r2SCAN meta-GGA gives LuNaO₂ (#15) a hydrogenic donor ionization energy ED of 37.25 meV, a donor Bohr radius of 13.4 angstrom and an ε_static (point-charge screening) of 14.3.
PBEsol predicts that SiO2: α-quartz with 1 B and 2 N added, and 1 O and 1 Si removed, structure 57e462 has a total energy change from the initial state of -1.68 eV.